{"compound": "Cs2Zn3GeAs4", "space_group": "No. 21", "method": "r²SCAN+rVV10", "states at the Fermi level per eV per atom of its element (Zn 3d)": 0.007, "states at the Fermi level per eV per atom of its element (Ge 4s)": 0.031, "states at the Fermi level per eV per atom of its element (Ge 4p)": 0.002, "states at the Fermi level per eV per atom of its element (As 4s)": 0.00, "states at the Fermi level per eV per atom of its element (As 4p)": 0.16}
{"compound": "SrCu2In2", "space_group": "No. 12", "method": "r²SCAN", "states at the Fermi level per eV per atom of its element (Sr 4d)": 0.52, "states at the Fermi level per eV per atom of its element (Cu 3d)": 0.11, "states at the Fermi level per eV per atom of its element (In 5s)": 0.081, "states at the Fermi level per eV per atom of its element (In 5p)": 0.73}
{"compound": "CaNi6Si4", "space_group": "P-6m2", "method": "r²SCAN", "states at the Fermi level per eV per atom of its element (Ca 3d)": 0.39, "states at the Fermi level per eV per atom of its element (Ni 3d)": 0.45, "states at the Fermi level per eV per atom of its element (Si 3p)": 0.31}
{"compound": "YPtZnAl2", "space_group": "I4mm", "method": "r²SCAN", "states at the Fermi level per eV per atom of its element (Y 4d)": 0.78, "states at the Fermi level per eV per atom of its element (Pt 5d)": 0.23, "states at the Fermi level per eV per atom of its element (Zn 3d)": 0.017, "states at the Fermi level per eV per atom of its element (Al 3p)": 0.37}